Computed values

crystal; space group; functional; result
double perovskite Sr₂NiUO₆; -; HSE06; calculated band gap 3.3 eV
LaSbS₃; P2₁/c; r2SCAN+rVV10; "∂Eg/∂p -62.4 meV/GPa; calculated dE_g/d ln V 1.69 eV; calculated hydrostatic deformation potential of the lowest direct gap (dE/d ln V) 1.74 eV; bulk modulus B 27.2 GPa"